Simulation summary

the aqueous cleavage of the Y-O bond of YF2(H2O)-OY(OH)2(H2O) (a cluster model of Y2O3) by H2O2 (keeping its O-O bond) (3 further explicit waters, etchant at 1 mol/L, a path on which the metal first binds the new group) was studied in LC-ωPBE-D3(BJ)/SMD//B3LYP-D4 (remark: this method missed its lab check; the change with temperature is unreliable; the metal has fewer neighbors than in many solids, so may react far more easily than its film; the metal may hold too few waters; ωB97M-V's barriers on metals are below measured ones; forms with a further bridge, which can be much lower, were left out), where its log10(k_Eyring/s⁻¹) per bond at 80 °C with 1 mol/L etchant equals 6.5. the aqueous oxidation of the Si-Si bond of SiF-Si at a corner of a ten-atom cage cut from silicon and capped with H, as on a (111) face (a cluster model of silicon) by ClO⁻ (3 further explicit waters, etchant at 1 mol/L, multistep oxidation) was studied in ωB97M-V/C-PCM//B3LYP-D4 (remark: this method missed its lab check; the change with temperature is unreliable; the vibrations don't confirm a saddle; only the oxidant's O transfer was searched, and its Cl transfer may be much faster), where its log10(k_Eyring/s⁻¹) per bond at 80 °C with 1 mol/L etchant equals 5.2. Within PBE0-D3(BJ)/SMD//B3LYP-D4, HF2⁻/NH4⁺ etching of the Ge-H bond of GeH3-H in water (3 extra explicit H2O, [preassociated etchant] = 1 M, direct route, no adduct) (remark: this method missed its lab check; the change with temperature is unreliable; ωB97M-V's barriers for Ge and SiGe are far above those from measured etch rates) is found to have a base-10 logarithm of the per-bond Eyring rate in s⁻¹ at 80 °C and a pre-associated etchant concentration of 1 mol L⁻¹ of -6.3. Within LC-ωPBE-D3(BJ)/SMD//B3LYP-D4, the cleavage of the Si–H bond in SiH2(SiH3)-H (Si cluster model) by aqueous NH2O⁻ (3 additional explicit water molecules, 1 M etchant, associative mechanism) (remark: this method missed its lab check; the change with temperature is unreliable) is found to have a log10(k_Eyring/s⁻¹) per bond at 80 °C with 1 mol/L etchant of 1.0. Within ωB97M-V/C-PCM//B3LYP-D4, the reaction in water in which HO2⁻ retains its O–O bond while cleaving the Si–O bond of a Si(OSiH3)3-OSiH3 cluster used to model SiO2 (3 additional explicit water molecules, 1 M etchant, associative mechanism) (remark: this method missed its lab check; the change with temperature is unreliable) is found to have a log10(k_Eyring/s⁻¹) per bond at 80 °C with 1 mol/L etchant of 3.4. Within r²SCAN-D4/SMD//B3LYP-D4, HF2⁻ attack on a SiF3-OSi(OH)3 cluster representing SiO2 with Si–O bond rupture in aqueous medium (no extra explicit H2O, [etchant] = 1 M, associative mechanism) (remark: this method missed its lab check; the change with temperature is unreliable; with so few waters the barrier may be far off) is found to have a log10(k_Eyring/s⁻¹) per bond at 80 °C with 1 mol/L etchant of 5.4. the aqueous cleavage of the Si-N bond of Si(OPO(OH)2)(OH)2-NHSiH3 (a cluster model of nitride in phosphoric acid) by H2F3⁻ (3 additional explicit water molecules, 1 M etchant, associative mechanism) was studied in ωB97M-V/C-PCM//B3LYP-D4 (remark: this method missed its lab check; the change with temperature is unreliable; ωB97M-V's Si-N barriers are far below those from measured etch rates), where its log10(k_Eyring/s⁻¹) per bond at 80 °C with 1 mol/L etchant equals 9.2. Within ωB97M-V/C-PCM//B3LYP-D4, Ge–N bond cleavage in GeF3-NHGe(OH)3 (a cluster model of the oxidized germanium nitride surface) by F⁻ in aqueous solution (3 additional explicit water molecules, 1 M etchant, associative mechanism) (remark: this method missed its lab check; the change with temperature is unreliable) is found to have a log10(k_Eyring/s⁻¹) per bond at 80 °C with 1 mol/L etchant of 5.9.